Calculated properties

crystal, theory, remark, result, experimental value
trigonal Si₃N₄(10-10) on cubic GaN(110), r2SCAN+rVV10 with HSE06 band edges, -, valence band step from GaN to Si₃N₄ -0.45 eV; conduction band step from GaN to Si₃N₄ 2.69 eV, "the interface of GaN with Si3N4 (amorphous): conduction band offset 2.3 eV (Si3N4's edge is the higher, approximate, nominal SiN, LPCVD film); the interface of Si3N4 with GaN: valence band offset 0.5 eV (Si3N4's edge is the higher)"
P42/mnm GeO2(100) on I-42m Cu2CdGeTe4(001), r2SCAN+rVV10 with HSE06 band edges, -, valence band step from Cu₂CdGeTe₄ to GeO₂ -3.76 eV; conduction band step from Cu₂CdGeTe₄ to GeO₂ -0.54 eV, -
cubic PbSe(100) on hexagonal GaS(0001), r2SCAN+rVV10 with HSE06 band edges, -, valence band step from GaS to PbSe 1.63 eV, -
R32 Ga7Te10(01-12) on F-43m ZnSe(110), r2SCAN+rVV10 with HSE06 band edges, -, valence band step from ZnSe to Ga₇Te₁₀ 0.83 eV; conduction band step from ZnSe to Ga₇Te₁₀ -0.03 eV, -
cubic CdS(110) on tetragonal ZnCN₂(110), r2SCAN+rVV10 with HSE06 band edges, -, valence band step from ZnCN₂ to CdS 0.16 eV; conduction band step from ZnCN₂ to CdS -2.65 eV, -
orthorhombic Ag₂O₃(010) on orthorhombic MgTe₂O₅(001), r2SCAN+rVV10 with HSE06 band edges, -, valence band step from MgTe₂O₅ to Ag₂O₃ -1.20 eV; conduction band step from MgTe₂O₅ to Ag₂O₃ -2.77 eV, -
"chalcopyrite CuAlTe₂(001) on cubic CdSe(100), fit 2", r2SCAN+rVV10 with HSE06 band edges, not checked against measurements, valence band step from CdSe to CuAlTe₂ 0.99 eV; conduction band step from CdSe to CuAlTe₂ 1.71 eV, -
rhombohedral GaBO₃(10-14) on monoclinic SrGeO₃(10-1), r2SCAN+rVV10 with HSE06 band edges, -, valence band step from SrGeO₃ to GaBO₃ -0.85 eV; conduction band step from SrGeO₃ to GaBO₃ 0.19 eV, -